First-principles data

rutile TiO2 (P42/mnm), Cr on Ti's site, charge +1, spin 1/2, about C1 symmetry; DD-PBE0 on HSE06 geometries; summed spin population Σρ(Cr): 1.08 electrons; summed spin population Σρ(O): -0.13 electrons; summed spin population Σρ(Ti): 0.04 electrons